Formula & Space group & System & Theory & Remark & Result \\
\hline
HfCu8In3 & P3m1 & neutral Hf-on-Cu antisite (site 4 of 4), 36-atom cell & DFT-r2SCAN & - & density of states within about 0.4 eV of the Fermi energy 0.378 states/eV per atom \\
Ba2Zn2GeSn & P-6m2 & - & DFT (LDA) & - & density of states within about 0.4 eV of the Fermi energy 0.366 states/eV per atom \\
Ca3Ru4Ge4 & I-43m & Si substituting for Ge, 1 in 12 & DFT-r2SCAN & - & density of states within about 0.4 eV of the Fermi energy 0.485 states/eV per atom \\
tetragonal La$_{2}$Pd$_{3}$CuAl$_{4}$ & P-4m2, #115 & lithium-on-palladium substitution (4-fold site), 1 in 12 & DFT-HSE06 & - & density of states within about 0.4 eV of the Fermi energy 0.594 states/eV per atom \\
trigonal LaGeI & P-3m1, #164 & - & r2SCAN+rVV10 & - & density of states within about 0.4 eV of the Fermi energy 0.286 states/eV per atom \\
tetragonal BaRh$_{2}$P$_{2}$ & I4/mmm, #139 & neutral rhodium-on-phosphorus antisite defect, 25-atom cell & SCAN & - & density of states within about 0.4 eV of the Fermi energy 0.379 states/eV per atom \\
BiCo2F9 & P321 & Cl substituting for F (next to 1 Co), 1 in 27 & DFT-PBEsol & not the ground state & density of states within about 0.4 eV of the Fermi energy 0.636 states/eV per atom; electron spin polarization in an energy window around E$_{F}$ -61.45 %; total spin moment per cell 23.19 μ_B; highest spin magnetic moment among all atomic sites 3.009 μ_B \\
orthorhombic Cu2GeSe3 & Imm2 & Si substituting for Se (next to 2 Cu and 2 Ge), 1 in 15 & PBEsol+D3(BJ) & - & density of states within about 0.4 eV of the Fermi energy 0.288 states/eV per atom \\
tetragonal BaPd$_{2}$Sb$_{2}$ & P4/nmm, #129 & lead-on-antimony substitution (4-fold site), 1 in 12 & DFT-r2SCAN & - & density of states within about 0.4 eV of the Fermi energy 0.501 states/eV per atom \\
6R-TaSe$_{2}$ & - & phosphorus-on-selenium substitution (site 4 of 4), 25% P & optB86b-vdW & - & density of states within about 0.4 eV of the Fermi energy 0.430 states/eV per atom \\
La3AuAl3Si2 & P31m & neutral La-on-Al antisite, 27-atom cell & DFT-HSE06 & - & density of states within about 0.4 eV of the Fermi energy 0.432 states/eV per atom \\
orthorhombic NbPt$_{2}$ & Immm, #71 & nickel-on-platinum substitution, 1 in 18 & DFT-HSE06 & - & density of states within about 0.4 eV of the Fermi energy 0.447 states/eV per atom \\
tetragonal MgCo$_{2}$Sn & P4/mmm, #123 & - & SCAN & - & density of states within about 0.4 eV of the Fermi energy 0.534 states/eV per atom \\
rhombohedral In$_{4}$Al$_{2}$N$_{3}$AsP$_{2}$ & R3, #146 & - & DFT-PBEsol & - & density of states within about 0.4 eV of the Fermi energy 0.303 states/eV per atom \\
tetragonal La$_{2}$HfRh$_{4}$Ge$_{3}$ & P-4m2, #115 & - & r2SCAN+SOC & - & density of states within about 0.4 eV of the Fermi energy 0.548 states/eV per atom \\
orthorhombic TaMo$_{2}$BC & Pmc2$_{1}$, #26 & - & rSCAN & - & density of states within about 0.4 eV of the Fermi energy 0.488 states/eV per atom \\